Calculated properties

Q: What does r2SCAN-D4//PBE0-D3(BJ) give for the gas-phase reaction Y(tfac)3 → Y(tfac)2 + tfac (tfac: trifluoroacetylacetonato) (remark: not checked against measurements; the functionals disagree widely; the program warned about an electronic state)?
A: The reaction enthalpy for bond cleavage at 298 K is 454.9 kJ/mol.